DFT (r2SCAN) run on Ni₉ZnGa₂ [P4/mmm], neutral Ga on the Ni site (Ga_Ni) (site 3 of 4), 48-atom host supercell, chemical potentials taken from the elemental phases finished: ΔEf = -0.3 eV
DFT (r2SCAN) run on Cd₂GeSiP₄ [I-4], Hg substituting for Cd (Hg_Cd) (site 2 of 2), 1/10 substitution finished: a-axis lattice constant = 5.722 Å, length of lattice vector c = 10.66 Å, average distance from the impurity site to the 4 nearest atoms = 2.563 Å, change in average atomic volume = -0.033 %
WC run on cherepanovite (rhodium monoarsenide), (100) surface, 11.2 Å thick finished: work function Φ = 4.9 eV
DFT (PBEsol) run on CrFe₂Ni₅ [I4/mmm] (remark: doubtful) finished: B0 = 212 GPa